Computed values

Si36O75H6 model of amorphous SiO2 with a 1:6 OH-to-Si ratio, reaction Si-OH + CH3OH → Si-OCH3 + H2O of one molecule with one Si-OH bond, at one 1.61 Å bond picked as typical, with the attacked Si bonded to 4 O, and the leaving O to 1 H and 1 Si at an angle of 122° to the bond | r²SCAN+rVV10 (remark: barely checked against measurements; the glass is a bond-switching model; probably about 0.2 eV too low, to judge by coupled cluster on molecules; the highest of 2 saddles) | ΔE‡ (relative to the separated gas molecule and glass) 1.02 eV | barrier height from the molecule's lowest-energy configuration adjacent to the bond 1.21 eV
water-induced Si–F scission in Si(OH)3-F under aqueous conditions, 4 further explicit waters, in pure water, associative path | ωB97M-V/SMD//B3LYP-D4 (remark: this method missed its lab check) | electronic energy of the pre-reaction complex with respect to the separated reactants -55.4 kJ mol⁻¹ | relative electronic energy of TS1 (Si–O bond forming, separated reactants = 0) -30.7 kJ mol⁻¹ | relative electronic energy of the first intermediate (adduct, separated reactants = 0) -40.0 kJ mol⁻¹ | ΔE(TS2, H transfer) relative to separated reactants -23.4 kJ mol⁻¹ | electronic energy of the addition intermediate Int2 relative to the separated-reactant asymptote -22.6 kJ mol⁻¹ | electronic energy change from the separated reactants to transition state 3 (Si-F bond dissociation) 4.4 kJ mol⁻¹
alpha-Al2O3, O vacancy next to an Y-for-Al substitution, net spin 1 μB at charge +1 and 0 μB at charge 0 | DD-r²SCAN (remark: such values missed their lab check) | Franck–Condon shift d_FC in charge state +1, from the geometry of charge state 0 1.51 eV | Huang–Rhys factor S for relaxation in charge state +1 from the geometry of charge state 0 22 | 1D effective phonon energy ħΩ, charge +1, +1/0 CCD 60 meV | Franck–Condon shift d_FC in charge state 0, from the geometry of charge state +1 1.47 eV | Huang–Rhys factor S for relaxation in charge state 0 from the geometry of charge state +1 21 | 1D effective phonon energy ħΩ, charge 0, +1/0 CCD 61 meV
HfO2 [Pca21], Ti on Hf's site next to interstitial H, charge 0, C1 symmetry, local vibrational mode: the 3rd highest of 3, a bend or wag of H across its bond to O | r²SCAN (remark: may lie within the host's longitudinal optical band) | harmonic vibrational frequency 795 1/cm
am-Ga2O3, O atom (bonded to 3 Ga; 2.78 Å from the defect) at an O vacancy (charge +2; the missing O was bonded to 3 Ga; nearest metals Ga at 1.6 Å, Ga at 2.5 Å, Ga at 2.7 Å, Ga at 3.2 Å and Ga at 3.3 Å) | r²SCAN (remark: such values missed their lab check; a learned potential made the glass) | ¹⁷O C_Q 5.78 MHz | asymmetry η_Q of the quadrupole coupling tensor 0.76
the aqueous oxidation of the Al-P bond of AlCl2(H2O)-PH2 (a cluster model of AlP) by Br2, 3 further explicit waters, etchant at 1 mol/L, multistep oxidation | r²SCAN-D4/SMD//B3LYP-D4 (remark: this method missed its lab check; no saddle was found, so a constrained structure stands in for it; includes the metal's uptake of water; the metal may hold too few waters) | ΔG(TS1) relative to the separated reactants, P-Br bond forming and Br-Br bond breaking, 25 °C -3.8 kJ mol⁻¹
HfZrO4 [Pc], C on O's site next to interstitial H, on the O site with 2 Hf + 2 Zr neighbours at a mean 2.19 Å, net spin 1 μB at charge -2 and 0 μB at charge -3, in a metastable form at charge -2 | HSE (remark: one charge is never the lowest (negative U)) | E(-3/-2) - E_VBM 2.94 eV | E_CBM - E(-3/-2) 2.68 eV
non-crystalline In–Ga–Zn oxide with [In]:[Ga]:[Zn] = 1:4:1, O atom (bonded to 3 Ga; 3.11 Å from the defect) at interstitial H (charge +1; as a hydroxyl; nearest metals Ga at 2.2 Å, Zn at 2.4 Å, Ga at 2.7 Å, In at 2.8 Å and In at 2.9 Å) | HSE06 on r²SCAN geometries (remark: such values missed their lab check; a learned potential made the glass) | ¹⁷O C_Q 6.10 MHz
a-In-Ga-O (In:Ga = 1:1) containing an H_i defect, 180-atom sample no. 8, Fermi level at the conduction band minimum, against ½H2 | HISS (remark: a learned potential made the glass; not checked against measurements) | defect formation energy at the lowest-energy site (q = -1, only the hydride counted for q = -1) 0.70 eV
wurtzite BeO [P6_3mc], migration of the Ni_Be–V_Be pair, path: the lowest for long-range travel within one plane, charge -2 | GGA-PBEsol (remark: a rival form or path lies close; the supercell may bias an open shell's anisotropy; not checked against measurements) | slope of migration energy vs. tensile biaxial strain in the (001) plane -112 meV/% | lower limit over orientations of the slope of hopping barrier versus tensile strain, uniaxial loading along [100] -109 meV/% | (∂E_m/∂ε)_max over orientations, uniaxial stress along [100], tension positive 31 meV/%
initially bare RuAl(110), after adsorbing 8.0 N per nm², 1.00 nm² cell | r²SCAN+rVV10 (remark: a rebuilt layer, which a real surface needn't reach; r2SCAN+rVV10's magnetism here may be an artefact) | N_broken (back bonds, per cell) 29
amorphous SiO2 with a surface OH density of 4.1 nm⁻², band of the skeletal bend at CH bonded to two C and Hf (mixed with the skeletal bend at Hf bonded to five C, N and two O; bend of CH bonded to two C and Hf; 2 modes per cell) at the reacting site before the step O-H* + (O)2Hf(C5H5)(NMe2)* → (O)3Hf(C5H5)* + HNMe2 (earlier: HfCp(NMe2)3 binds at O-H and loses NMe2 as HNMe2, then the grafted group loses NMe2 as HNMe2 to another O-H), 1.5 nm² cell | r²SCAN+rVV10 (remark: one small patch, and a learned potential made the glass) | fraction of the band's vibrational character from the assigned motion 55 %